DFT results

## In3Cu5O4 (C2/m), at 15 GPa
DFT (PBEsol) results
calculated band gap: 0.00 eV